DFT results

When a Ga atom (bonded to 4 O at 1.81 to 1.91 Å) in low-density non-crystalline InGaZnO4 (mass density 5.53 g/cm³) (no defects, quench #5) is calculated with r2SCAN with semicore states (remark: such values missed their lab check; a learned potential made the glass), the quadrupole coupling C_Q of ⁷¹Ga is 18.0 MHz.

We ran LAK on r2SCAN geometries on an O atom (bonded to 1 In and 2 Ga at 1.85 to 2.09 Å) in a-In-Ga-O (cation ratio In:Ga = 1:1) (no defects, quench #1) (remark: such values missed their lab check; a learned potential made the glass; the sign means little, as η is near 1) and found that its quadrupole coupling C_Q of ¹⁷O is 2.50 MHz.

We ran ωB97M(2)//PBE0-D3(BJ) on the gas-phase reaction MoO2HF → MoO2 + HF (remark: not checked against measurements) and found that its reaction enthalpy at 298 K is 310.6 kJ/mol.

We ran r2SCAN meta-GGA on polar o-HfO2 with 3.12% of the cations replaced by Sr and 1.56% of the O sites left vacant as compensation ((001) thin film, in-plane biaxial strain 0%, one Hf31SrO63 quasirandom supercell, homogeneous ferroelectric switching along the Pbcm path in which O²⁻ penetrates the cation planes) (remark: the same calculation in r2SCAN+rVV10 missed its lab check; real films switch at far lower fields) and found that its intrinsic coercive field from the path's steepest slope (forward) is 19.8 MV/cm and its intrinsic coercive field from the path's steepest slope (backward) is 19.0 MV/cm.

When B on Si's site next to interstitial Co in diamond cubic Si (Fd-3m) (charge 0, spin 1, about C3v symmetry, nucleus: Si with 4 Si at 2.36 to 2.39 Å and 1 Co at 2.79 Å, 2.79 Å from the atom with the most spin, mean of 3 alike) is calculated with r2SCAN on HSE06 geometries (remark: the isotropic part lacks core polarization), the isotropic ²⁹Si hyperfine coupling a is -11.9 MHz and the axial ²⁹Si hyperfine coupling b (A∥ = a + 2b) is -1.31 MHz.

When the reaction H2O* + Cl* → HCl* + OH* on the Al/Rh-terminated RhAl(110) surface is calculated with rev-vdW-DF2 (remark: not checked against measurements), the reaction energy (each species adsorbed separately) is 0.87 eV.

We ran HSE06 on r2SCAN geometries on an In atom (bonded to 5 O; 2.99 Å from the defect) at an O vacancy (charge +2; the missing O was bonded to 2 In and 1 Ga; nearest metals In at 2.2 Å, Ga at 2.3 Å, In at 2.6 Å, In at 3.0 Å and Ga at 3.4 Å) in amorphous multicomponent oxide with In, Ga and Zn cations in a mole ratio of 3:2:1 (remark: such values missed their lab check, which had only other elements; a learned potential made the glass) and found that its quadrupole coupling C_Q of ¹¹⁵In is 201 MHz.

When initially bare (-111)-oriented monoclinic HfO2 with 0.8 × 10¹⁴ S atoms/cm² incorporated in place of O (cell area 1.31 nm²) is calculated with HSE06//r2SCAN+rVV10, the shift of the vacuum level from the unmodified surface (against the potential deep in the slab) is 0.26 eV.

We ran HISS on near-interface oxygen vacancy in a-HfO2/a-In3GaZn2O8 (a-HfO2 side, 3.4 Å from interface 1, site with 3 Hf nearest neighbors) (remark: one site in one model; shallow levels aren't counted; the defect moves or rebonds away from this site; a lower structure may be missing) and found that its stable charge across the gap of amorphous In3GaZn2O8 is 2 e.

We ran transition-state theory on optB88-vdW//r2SCAN+rVV10 on tricarbonyl(1,3-cyclohexadiene)ruthenium adsorbed on methylated amorphous SiO2 with 2.8 Si-CH3/nm² and 1.4 OH/nm² (model of SiOCH) (at a gas pressure of 10 Pa, in a 1.45 nm² simulation cell) (remark: not checked against measurements; one patch of a glass that a learned potential made; the slab may have a lower form) and found that its log10 of the equilibrium fractional coverage by the intact molecule, ignoring reactions (250 °C) is -7.1.

We ran DFT (PBEsol) on S at the Σ3 (111)[1-10] symmetric tilt grain boundary in fcc Rh (one solute atom per 0.75 nm²) (remark: only its sign in r2SCAN was checked against measurements) and found that its Rice-Wang change in the work of separation per solute atom (negative if embrittling) (solute at its most stable site on either fracture surface) is -3.36 eV.

We ran ωB97M-V//r2SCAN+rVV10 on H2S adsorbed on Si0.5Ge0.5(100), with OH on each dimer's Si and H on its Ge, on alternate sides of the row (coverage 0.82 per nm², intact) (remark: not checked against measurements; one random arrangement of the alloy) and found that its adsorption energy (negative if bound) is -0.40 eV.